{"formula": "gaseous CaH2", "xc": "PBE0-D3(BJ)", "interatomic distance between the central calcium atom and the hydrogen atom of the ligand [Å]": 2.018, "intrinsic atomic orbital charge on the central Ca [e]": 1.49, "QTAIM charge on the central Ca [e]": 1.53}
{"formula": "silicon oxycarbide (amorphous, 9 at% C, 0 at% H, model formula Si42C10O64)", "case": "reaction Si-O + H2O → Si-OH + H-O of one molecule with one Si-O bond, attack at the Si of one SiO4 unit, 1.61 Å bond taken as typical, leaving O shared by 2 Si with a bridging angle of 129°", "xc": "r2SCAN+rVV10", "remark": "barely checked against measurements; the glass is a bond-switching model; probably about 0.2 eV too low, to judge by coupled cluster on molecules; the attacked bond doesn't fully break", "ΔE‡ (relative to the separated gas molecule and glass) [eV]": 1.29, "barrier height from the molecule's lowest-energy configuration adjacent to the bond [eV]": 1.76}
{"formula": "gaseous (CH3)3SiOSi(CH3)OSi(CH3)3", "xc": "ωB97M-V//ωB97X-D3(BJ)", "remark": "not checked against measurements", "adiabatic electron affinity E_ea [eV]": 1.37}
{"formula": "amorphous Al2O3 bearing 7.2 OH groups per square nanometer", "case": "C atom (in C10H31N5Ta; bonded to 3 H and N; one of 10 alike) of reacted Ta(NMe2)5 (turned into C10H31N5Ta (with H from the slab, on O)), coverage = 0.45/nm2", "xc": "r2SCAN+rVV10", "remark": "one small patch, and a learned potential made the glass; the surface is metastable, as it has a lower form; other products may be lower", "shortest C–H bond length [Å]": 1.09, "length of the longest carbon–hydrogen bond [Å]": 1.10, "length of the C–N bond [Å]": 1.45, "z − z(top heavy atom of the adsorbate-free surface) [Å]": 2.4}
{"formula": "pristine Cu(111)", "case": "reaction RuO4 → RuO3* + O* at a full inhibitor layer of pivalic acid (bound by tBuCOOH → C5H9O2* + ½ H2; 3.4 per nm²), less one molecule per cell,, lateral cell area 1.48 nm², under 10 Pa of gas", "xc": "transition-state theory on rev-vdW-DF2//r2SCAN+rVV10", "remark": "not checked against measurements; the inhibitors move aside, over an unknown barrier; with estimated vibrations", "Arrhenius E_a of the reaction from the adsorbed state at 250 °C [eV]": 0.92, "log10 of the first-order rate constant for reaction of the adsorbed species, in s⁻¹, at 250 °C": 4.3, "log10 of the reverse rate constant in s⁻¹ at 250 °C": 10.9, "log10(r_fwd / s⁻¹) per site at 250 °C, reverse reaction neglected": 4.0}
{"formula": "scandium trialuminide", "sg": "Pm-3m, no. 221", "case": "random vacancies on the Al sublattice, concentration 8% on the aluminum sublattice, 5.8 per 100 sites overall", "xc": "r2SCAN on PBEsol geometries", "approximate relative contribution of scandium to the PDOS at E_F [%]": 72, "approximate relative contribution of aluminum to the PDOS at E_F [%]": 28}
{"formula": "amorphous Si4O5N2", "case": "reaction Si-O + HF → Si-F + H-O of one molecule with one Si-O bond, at one 1.65 Å bond picked for a low product, with the attacked Si bonded to 2 O and 2 N, and the leaving O to 2 Si at an angle of 91° to the bond", "xc": "transition-state theory on r2SCAN+rVV10", "remark": "not checked against measurements; a learned potential made the glass; the attacked bond doesn't fully break; no tunnelling or back reaction", "decadic logarithm of the kinetic prefactor in s⁻¹ with the zero-point vibrational term at 25 °C": 13.3, "intrinsic rate constant at 400 °C with the molecule in place at the bond (log10 of the value in s⁻¹)": 9.5, "log10 per-bond rate (s⁻¹, equilibrated with 1 bar of gas, 400 °C)": 3.0, "decadic logarithm of the kinetic prefactor in s⁻¹ with the zero-point vibrational term at 400 °C": 13.0, "intrinsic rate constant at 900 °C with the molecule in place at the bond (log10 of the value in s⁻¹)": 10.9, "log10 per-bond rate (s⁻¹, equilibrated with 1 bar of gas, 900 °C)": 4.1}
{"formula": "substrate-free ZrO2 film 8 cation layers thick, cut parallel to the (112) plane of the tetragonal P42/nmc crystal", "case": "indexed with a = 3.6 Å, b = 3.6 Å, c = 5.2 Å, coverage of 1 NH3 per 37 Å² on each surface", "xc": "PBEsol on r2SCAN+rVV10 geometries", "remark": "not checked against measurements", "bulk energy of the parent phase with respect to monoclinic P21/c bulk [meV per cation]": 78.7}
{"formula": "the aqueous cleavage of the Si-N bond of Si(OH)3-NHCH3 (a cluster model of SiCN) by HF with H3O⁺", "case": "3 further explicit waters, etchant at 1 mol/L, its parts already together, associative path", "xc": "LC-ωPBE-D3(BJ)/SMD//B3LYP-D4", "remark": "this method missed its lab check", "free energy of the pre-reaction complex with respect to the isolated reactants at 25 °C [kJ/mol]": -32.9, "first transition-state free energy with respect to infinitely separated reactants (silicon–fluorine bond formation and hydrogen transfer, 25 °C) [kJ/mol]": -16.5, "ΔG(INT) vs. separated reactants (adduct, 25 °C) [kJ/mol]": -70.2, "ΔG‡ of the second TS (Si–N scission with H transfer, 25 °C) measured from the separated reactants [kJ/mol]": -25.4, "ΔG(separated reactants → product complex) at 25 °C [kJ/mol]": -116.6}
{"formula": "rearranged bare monoclinic HfO2(001) after replacement of 2.8 O/nm² with 2 F each", "case": "A = 1.05 nm² per surface cell", "xc": "HSE06//r2SCAN+rVV10", "valence band maximum of the slab's upper half relative to vacuum [eV]": -8.69, "local LUMO energy in the slab's upper half (vacuum level as zero) [eV]": -2.69}
{"formula": "H2O adsorbed on Si-terminated CoSi2(111)", "xc": "optB88-vdW//rev-vdW-DF2", "remark": "the same calculation in rev-vdW-DF2 missed its lab check", "E_ad (negative = bound) [eV]": -0.32}
{"formula": "F-loss channel forming WF4Cl⁻ in DEA to gaseous WF5Cl", "xc": "ωB97M-V//ωB97X-D3(BJ)", "remark": "not checked against measurements", "0 K thermochemical limit for the reaction [eV]": 1.85}